According to PBEsol, a neutral Sc vacancy (6-fold site) in MgSc4ZnO8 (R3m) (28-atom cell, from the pure elements) has a formation energy of 13.19 eV.
According to r²SCAN-L, a Hf-on-Ca substitution in rhombohedral CaSnO₃ (calcium stannate) (R3̄) (site fraction 1/6) (remark: doubtful: it includes the strain energy of another functional's geometry) has a ΔE_sub of -0.11 eV.
At the HSE06+D3(BJ) level, TiMoSe4 (C2/m) (remark: doubtful: it includes the strain energy of another functional's geometry) shows a ΔHf of -0.85 eV per atom.
According to TPSS, a neutral native Ba interstitial in tetragonal Ba₈Bi₅Se (I4̄) (28-atom cell, chemical potentials of the pure elements) (remark: doubtful: it includes the strain energy of another functional's geometry) has a formation energy of -0.04 eV.
At the PBEsol level, an Au-on-Mg substitution (site 2 of 2) in triclinic Mg₂CdZn₃Te₆ (P1) (site fraction 1/4) shows a ΔE_sub of 2.19 eV.
At the PBEsol level, the (112̄0) surface plane of trigonal In₂Se (indium(I) selenide) (P3̄m1) (thickness t = 8.1 Å) shows a work function of 4.08 eV.
According to HSE06, Si substituting for As in Pa3As4 (I-43d) (1 in 16) has a DOS within ~0.4 eV of EF of 0.953 states/eV per atom.
At the r²SCAN+rVV10 level, a Pt-on-Ni substitution in monoclinic RhNiCu₂Al₄ (C2) (site fraction 1/4) shows a DOS within ~0.4 eV of EF of 0.298 states/eV per atom.
At the BEEF-vdW level, the (11-20) surface of NiAs-type MgSe (P63/mmc) (11.5 Å film) shows a conduction band minimum below the vacuum level of 4.01 eV.
According to rVV10, a 2D form of orthorhombic ordered In₀.₅Ga₀.₅Se (Pmm2) (2-layer slab) has a cleavage energy Ecl of 0.32 J m-2.
According to MGGAC, a (001)-oriented film of NiSi (nickel monosilicide) (thickness ≈ 8 Å, Ti substituted for the outermost Ni) has a DOS within ~0.2 eV of EF of 0.599 states/eV per atom.
According to PBEsol+DMFT, a neutral La-site vacancy in orthorhombic LaNiO₃ (Imma) (supercell of 40 atoms) has a max. long-lived d moment (PM state) of 0.391 μ_B and a maximum equal-time d-shell moment of 1.299 μ_B.
At the HSE06 level, tetragonal ThAsS (P4/nmm) shows a DOS within ~0.2 eV of EF of 0.266 states/eV per atom.
At the r²SCAN+SOC level, a Pb-on-As substitution in tetragonal BaScAs (P4/nmm) (site fraction 1/8) shows a DOS within ~0.4 eV of EF of 0.932 states/eV per atom.
According to LDA, the (1 1 0) surface plane of cubic TiRhCoSn (F4̄3m) (thickness t = 6.5 Å) (remark: not the ground state; doubtful) has a maximum site-projected spin moment of 0.000 μ_B.
At the HSE06 level, the (1 1 0) surface plane of cubic Hf₂CuGa (Fm3̄m) (thickness t = 6.9 Å) (remark: doubtful: it includes the strain energy of another functional's geometry) shows a surface energy γ of 1.83 J m-2.
According to rVV10, a 2D form of triclinic BiTeSe₄ (P1̄) (2-layer slab) (remark: doubtful: the cells may differ in a second way, such as a distortion that only some of them made, so their differences needn't come from the stated change) has a cleavage energy Ecl of 0.47 J m-2.
According to r2SCAN, a W-on-Zr substitution in rhombohedral Y₃ZrO (R3̄m) (site fraction 1/7) has a ΔE_sub of 1.32 eV.
According to MS1, the (1 0 0) surface plane of tetragonal NpAsS (P4/nmm) (thickness t = 5.7 Å) has a maximum site-projected spin moment of 3.443 μ_B.
According to LDA, orthorhombic ZnGeSbAs (I2₁2₁2₁) has a mean atomic volume of 24.8 Å³ per atom.
At the SCAN+rVV10 level, famatinite (Cu₃SbS₄) shows a DOS within ~0.4 eV of EF of 0.259 states/eV per atom.
At the vdW-DF2 level, the (100) surface of ScIn3GaN5 (Imm2) (6.9 Å film) (remark: doubtful: it includes the strain energy of another functional's geometry) shows a surface energy γ of 1.28 J m-2.
According to HSE06, a (001)-oriented film of Au₃Ag₆In₂ (thickness: approx. 10 Å, indexing: ordered cell, substitution: Co for outermost Ag) has a net spin moment of 0.35 Bohr magnetons per atom.
According to r²SCAN+D3(BJ)-ATM+SOC, a neutral Ag-site vacancy in rhombohedral Sc₄Au₂AgGa (R3̄m) (32-atom cell, chemical potentials of the pure elements) has a formation energy of 0.96 eV.
At the PBEsol level, ScNiAl4 (P21/m) (remark: doubtful: it relaxed to a cell whose proportions differ from the given one's by over 8%; without LO-TO splitting) shows a top zone-centre optical mode of 417 cm⁻¹.
At the r2SCAN level, a (112̄0)-oriented film of ordered InP₀.₇₅Sb₀.₂₅ (t_film ≈ 11 Å, surface ∥ parent {110}_cubic) shows a valence band maximum below the vacuum level of 5.04 eV.
At the HSE06+D3 level, monoclinic Hf₄S₅SeTe₂ (Pm) shows a calculated smallest valence-to-conduction band gap at the same k-point of 0.687 eV.
According to PBEsol, a neutral C-site vacancy in orthorhombic V₃C (Pmmn) (32-atom supercell, C-rich conditions) has a formation energy of 2.10 eV.
At the PBEsol level, MgPd4Ag4 (I4/mmm) shows a DOS within ~0.4 eV of EF of 0.420 states/eV per atom.
At the PBEsol level, a C-on-Co substitution (site 2 of 5) in hexagonal FeCo₉ (P6̄m2) (11.1% C-doped) shows a length of lattice vector a of 2.497 angstrom, a c-axis length of 18.42 angstrom, a mean dopant-site bond length (CN = 12) of 2.199 angstrom and a volumetric strain based on volume per atom of -4.597 %.
According to r2SCAN, tetragonal HfRhNiZn (I4̄m2) has a DOS within ~0.4 eV of EF of 0.363 states/eV per atom.
According to r2SCAN, O substituting for F (next to 1 Ca and 2 V) in CaVF4 (I41md) (1 in 16) has a net μ_spin per cell of 11 μ_B and a maximum site-projected spin moment of 2.408 μ_B.